Simulation summary

| crystal | case | functional | remark | ω_harm (lowest mode of the band) [1/cm] | highest harmonic normal-mode frequency within the band [1/cm] | harmonic vibrational frequency for an electric field normal to the surface [1/cm] | harmonic wavenumber for an electric field parallel to the surface [1/cm] |
|---|---|---|---|---|---|---|---|
| α-cristobalite SiO2(101) with 4.9 single silanols per nm² | band of the Si-O stretch of OH bonded to Si (mixed with the bend of CH bonded to two C and Hf; motion of the slab's own bonds; the lower in wavenumber of 2 such; 2 modes per cell) at the reacting site after the step O-H* + HfCp(NMe2)3 → O-Hf(C5H5)(NMe2)2* + HNMe2, 1.6 nm² cell | r2SCAN+rVV10 | such values missed their lab check in r2SCAN+rVV10; the product may have lower forms | 906 | 920 | 920 | 907 |